Simulation summary

[r²SCAN] Sc3InZn2N2 in Amm2: avg. distance from In to its 2 NNs = 2.645 Å
[r²SCAN] ordered Sc0.5In1.5ZnN in Amm2: avg. distance from In to its 2 NNs = 2.517 Å